First-principles data

| formula | space group | system | method | surface energy [J/m²] |
|---|---|---|---|---|
| Na5Ca2LaN2 | Cm, #8 | (001) surface | r2SCAN+rVV10 | 0.40 |
| Pt3Al4Si4 | Ibam, #72 | (041) surface | DFT-r2SCAN | 1.02 |
| TiTaSbO6 | C2, #5 | (31-1) surface | DFT-r2SCAN | 0.88 |
| AuBe2 | P63/mmc, #194 | (20-21) surface | DFT-r2SCAN | 1.47 |
| Ba2WO5 | Cmc21, #36 | (110) surface | DFT-r2SCAN | 0.50 |
| ScCuBe4 | Cmmm | (201) surface | DFT-PBEsol | 2.26 |
| Ac4OsCI2 | P-3m1, #164 | (0001) surface | DFT-r2SCAN | 0.30 |
| Cd5P2I4 | Cm | (010) surface | r2SCAN+rVV10 | 0.35 |